Computed values

HISS predicts that a substitutional nitrogen impurity (N_O) in low-density (5.24 g cm⁻³) amorphous InGaZnO$_4$ (site-averaged value) (remark: a learned potential made the glass; not checked against measurements, and a related check on crystals missed; a single hole may be bound too weakly) has a (0/+) CTL below the CBM of 1.89 eV, a (-/0) CTL below the CBM of 1.04 eV, a (0/+) CTL above the VBM of 1.51 eV and a (-/0) CTL above the VBM of 2.36 eV.

rev-vdW-DF2 predicts that substitutional W on the B site (W_B) in freestanding monolayer h-BN (remark: the conduction band edge is a weakly bound state; such values missed their lab check) has a (+/2+) CTL below the CBM of 5.82 eV, a (0/+) CTL below the CBM of 3.48 eV and a (-/0) CTL below the CBM of 0.06 eV.